DFT results

formula; system; functional; remark; result
gaseous ZrBr4; 10 Pa in 100 Pa N2; PBE0-D3(BJ); not checked against measurements; "log10 of the monomeric fraction of all formula units in equilibrium at 100 °C 0.0; log10 of the monomeric fraction of all formula units in equilibrium at 200 °C 0.0; log10 of the monomeric fraction of all formula units in equilibrium at 300 °C 0.0; log10 of the monomeric fraction of all formula units in equilibrium at 400 °C 0.0"
a-HfO2-coated a-InGaZnO4; "O atom (bonded to 3 Hf at 2.10 to 2.14 Å; 5.7 Å into the amorphous HfO2 from the interface) in a stack"; PBEsol ΔSCF on HSE06 geometries; "atoms' shifts narrowly missed their lab check; one small model of the interface; the band offset between the layers probably has the wrong sign"; "O 1s core-level shift with respect to the mean binding energy in the a-InGaZnO4 interior -0.63 eV; O 1s binding-energy shift in the initial-state approximation, referenced to the mean line inside the amorphous InGaZnO4 layer -0.78 eV; ΔBE(O 1s) from final-state screening (vs. a-InGaZnO4 interior average) 0.15 eV"